First-principles data

Task: estimate the LAK on r2SCAN geometries result for a Ga atom (bonded to 4 O at 1.78 to 1.84 Å) in amorphous In-Ga oxide (In:Ga = 1:2) (defect-free, quenched sample 3) (remark: such values missed their lab check; a learned potential made the glass).
Answer: ⁷¹Ga quadrupolar coupling constant C_Q -18.4 MHz

Task: estimate the DFT (r2SCAN) result for a Ga atom (bonded to 4 O; 2.53 Å from the defect) at an O vacancy (charge +2; the missing O was bonded to 3 Ga; nearest metals Ga at 2.5 Å, Ga at 3.3 Å, Zn at 3.3 Å, Zn at 3.4 Å and Ga at 3.5 Å) in Ga-Zn-O in the amorphous phase (Ga:Zn at. ratio 2:1) (remark: such values missed their lab check; a learned potential made the glass; includes a lasting rearrangement of the glass).
Answer: ⁷¹Ga quadrupolar coupling constant C_Q 32.9 MHz and quadrupolar asymmetry parameter η_Q 0.46

Task: estimate the LAK on r2SCAN geometries result for a Ga atom (bonded to 4 O; 3.94 Å from the defect) (the higher in coupling of 2 such) at an O vacancy (charge +2; the missing O was bonded to 3 Ga; nearest metals Ga at 2.1 Å, Ga at 2.6 Å, Ga at 2.7 Å, Ga at 2.9 Å and Ga at 3.8 Å) in Ga-Zn-O in the amorphous phase (Ga:Zn at. ratio 5:1) (remark: such values missed their lab check; a learned potential made the glass; includes a lasting rearrangement of the glass).
Answer: ⁷¹Ga quadrupolar coupling constant C_Q 23.9 MHz

Task: estimate the DFT (r2SCAN) result for a Ga atom (bonded to 5 O; to 6 O without the defect; 3.64 Å from the defect) at an O vacancy holding one H (charge -1; as H on metal; the missing O was bonded to 1 Ga and 3 Zn; nearest metals Zn at 1.6 Å, Zn at 1.8 Å, Ga at 1.9 Å, Zn at 2.0 Å and In at 3.4 Å) in amorphous InGaZnO4 (remark: such values missed their lab check; a learned potential made the glass; metals trap two of the electrons, and in HSE06 such forms are almost never as stable as charge +1).
Answer: ⁷¹Ga quadrupolar coupling constant C_Q 15.1 MHz and quadrupolar asymmetry parameter η_Q 0.63

Q: What does HSE06 on r2SCAN geometries give for a Ga atom (bonded to 4 O; 3.74 Å from the defect) at interstitial H (charge +1; as a hydroxyl; nearest metals Zn at 2.3 Å, Ga at 2.6 Å, Ga at 2.6 Å, Zn at 2.6 Å and Zn at 2.7 Å) in Ga-Zn-O in the amorphous phase (Ga:Zn at. ratio 1:1) (remark: such values missed their lab check; a learned potential made the glass)?
A: The ⁷¹Ga quadrupolar coupling constant C_Q is 15.3 MHz.

Q: What does DFT (r2SCAN) give for a Ga atom (bonded to 4 O; 3.17 Å from the defect) at an O vacancy (charge +2; the missing O was bonded to 3 In and 1 Ga; nearest metals In at 2.4 Å, In at 2.5 Å, Ga at 2.7 Å, In at 2.7 Å and Ga at 3.2 Å) in In-Ga-O in the amorphous phase (In:Ga at. ratio 1:1) (remark: such values missed their lab check; a learned potential made the glass; the structure isn't a minimum in HSE06)?
A: The ⁷¹Ga quadrupolar coupling constant C_Q is 10.2 MHz and the quadrupolar asymmetry parameter η_Q is 0.88.

Q: What does LAK on r2SCAN geometries give for a Ga atom (bonded to 4 O; 2.75 Å from the defect) at interstitial H (charge +1; as a hydroxyl; nearest metals Ga at 2.4 Å, Ga at 2.5 Å, Ga at 2.7 Å, Ga at 2.7 Å and In at 3.5 Å) in amorphous In-Ga oxide (In:Ga = 1:5) (remark: such values missed their lab check; a learned potential made the glass; includes a lasting rearrangement of the glass)?
A: The ⁷¹Ga quadrupolar coupling constant C_Q is -15.8 MHz.

Q: What does HSE06 on r2SCAN geometries give for a Ga atom (bonded to 4 O; 3.04 Å from the defect) at an O vacancy (charge 0; the missing O was bonded to 1 In and 2 Ga; nearest metals Ga at 1.6 Å, Ga at 1.8 Å, In at 2.5 Å, Ga at 3.0 Å and Zn at 3.2 Å) in amorphous oxide with a metal composition of In:Ga:Zn = 1:3:2 (remark: such values missed their lab check; a learned potential made the glass)?
A: The ⁷¹Ga quadrupolar coupling constant C_Q is 19.1 MHz.

Task: estimate the HSE06 on r2SCAN geometries result for a Ga atom (bonded to 6 O; 3.65 Å from the defect) at interstitial H (charge +1; as a hydroxyl; nearest metals Ga at 2.5 Å, Ga at 2.6 Å, Ga at 2.6 Å, Ga at 3.1 Å and Ga at 3.2 Å) in amorphous oxide with a metal composition of In:Ga:Zn = 1:4:1 (remark: such values missed their lab check; a learned potential made the glass).
Answer: ⁷¹Ga quadrupolar coupling constant C_Q 13.8 MHz

Task: estimate the HSE06 on r2SCAN geometries result for a Ga atom (bonded to 4 O; to 5 O without the defect; 2.49 Å from the defect) at an O vacancy (charge +2; the missing O was bonded to 3 Ga; nearest metals Ga at 1.6 Å, Ga at 2.5 Å, Ga at 2.7 Å, Ga at 3.2 Å and Ga at 3.3 Å) in amorphous-phase Ga2O3 (remark: such values missed their lab check; a learned potential made the glass).
Answer: ⁷¹Ga quadrupolar coupling constant C_Q -18.6 MHz

Task: estimate the LAK on r2SCAN geometries result for a Ga atom (bonded to 4 O; 3.42 Å from the defect) at an O vacancy holding two H (charge +2; as one H on metal and a hydroxyl; the missing O was bonded to 4 Zn; nearest metals Zn at 1.8 Å, Zn at 1.9 Å, Zn at 2.1 Å, Zn at 2.4 Å and Zn at 3.4 Å) in Ga-Zn-O in the amorphous phase (Ga:Zn at. ratio 1:2) (remark: such values missed their lab check; a learned potential made the glass; the sign means little, as η is near 1).
Answer: ⁷¹Ga quadrupolar coupling constant C_Q -11.5 MHz

Q: What does DFT (r2SCAN) give for a Ga atom (bonded to 4 O; 2.74 Å from the defect) at interstitial H (charge -1; as H on metal; nearest metals In at 1.8 Å, Zn at 2.1 Å, Ga at 2.7 Å, Zn at 3.1 Å and Ga at 3.5 Å) in amorphous In-Ga-Zn oxide (In:Ga:Zn = 3:2:1) (remark: such values missed their lab check; a learned potential made the glass; usually not the lowest form at this charge)?
A: The ⁷¹Ga quadrupolar coupling constant C_Q is 19.2 MHz and the quadrupolar asymmetry parameter η_Q is 0.49.